DFT results

We ran TASK on an O vacancy in the interface region of SiO₂ on Si(001), model 3 (distance from interface 1 into the amorphous SiO₂: 0.4 Å) (remark: one site in one model; one charge is only metastable; the same calculation in HSE06 missed its lab check) and found that its defect level (+2/0) above E_V of silicon is -1.50 eV and its defect level (+1/0) above E_V of silicon is -3.06 eV.

We ran TASK on Hf substituting for Si near the interface between HfO₂ and Si(001) (1.3 Å into the Si from interface 2, the lower (001) face of Si against HfO2, at a site bonded to 4 Si) (remark: one site in one model; a metastable level in HSE06; includes a wider rearrangement of the stack; not converged with the cell's size; its depth differs with its charge) and found that its defect level (+2/+1) above E_V of silicon is 0.89 eV.

We ran TASK on a Si monovacancy near the interface between Al₂O₃ and Si(001) (0.2 Å into the Si from interface 1, the upper (001) face of Si against Al2O3, at a site bonded to 2 O + 2 Si) (remark: one site in one model; one charge is only metastable; includes a wider rearrangement of the stack; the carrier is trapped on other atoms nearby; its rebonding leaves an atom further out short of a bond; not converged with the cell's size; the same calculation in HSE06 missed its lab check) and found that its defect level (-1/-2) above E_V of silicon is 1.53 eV.

We ran hybrid DFT (HSE06) on the B_Si–H complex near the Si(001)/Si₃N₄ interface (depth in Si = 0.7 Å, relative to interface 1) (remark: one site in one model; one charge is only metastable; includes a wider rearrangement of the stack; this method missed its lab check) and found that its defect level (+2/+1) above E_V of silicon is -0.02 eV, its defect level (+2/0) above E_V of silicon is -0.19 eV, its defect level (+1/0) above E_V of silicon is -0.36 eV, its defect level (0/-1) above E_V of silicon is 1.58 eV, its defect level (0/-2) above E_V of silicon is 1.38 eV and its defect level (-1/-2) above E_V of silicon is 1.17 eV.

We ran HISS on the H interstitial near the interfaces of a Hf₀.₅Zr₀.₅O₂/SiO₂/Si(001) gate stack (0.7 Å into the amorphous SiO2 from interface 2, the first interface of SiO2 with Hf0.5Zr0.5O2, bonded to 1 O at charge +1, bonded to 1 Hf + 1 Zr at charge -1) (remark: one site in one model; one charge is only metastable; the H stays a proton, with its electrons on the stack's own atoms; its depth differs with its charge; the same calculation in HSE06 missed its lab check) and found that its defect level (0/-1) above E_V of silicon is -0.44 eV.